Calculated properties

Task: estimate the AM05 result for C15 ZrMn2 [Fd-3m, cubic] (spins ferromagnetic).
Answer: net spin moment 0.48 μB/atom

Q: What does optB86b-vdW give for an ultrathin sheet of CrOBr (+3% biaxial strain in its plane)?
A: The net spin moment is 1.00 μB/atom.

Q: What does DFT-PBE give for Mg4Pt4NiSn6 [R3m]?
A: The net spin moment is 0.00 μB/atom.

Task: estimate the DFT-PBEsol result for trigonal GdScO3 [P3m1, trigonal] (on the lattice of GdLuO3).
Answer: net spin moment 1.40 μB/atom

Q: What does DFT-PBE give for orthorhombic Ni2PbAs [Pnma, orthorhombic]?
A: The net spin moment is 0.00 μB/atom.

Task: estimate the DFT (r2SCAN) result for WCo3 [Pm-3m].
Answer: net spin moment 0.25 μB/atom

Task: estimate the DFT-PBEsol result for Ni2Cu2N [P4/mmm] (-0.8% uniaxial strain along [110]).
Answer: net spin moment 0.06 μB/atom

Q: What does SCAN give for orthorhombic PdCo2B [Pnma, orthorhombic]?
A: The net spin moment is 0.73 μB/atom.